DFT results

1. CuZn₂InSe₄ (I4̄2m): HSE06+D3 theoretical E_gap 1.58 eV
2. Pr₂GaAl₂Ge (Pmm2): r2SCAN+rVV10 ρ 5.74 g/cm^3, formation energy ΔEcp relative to the most competing phases 32 meV atom⁻¹, density of states at the Fermi level 0.33 per eV per atom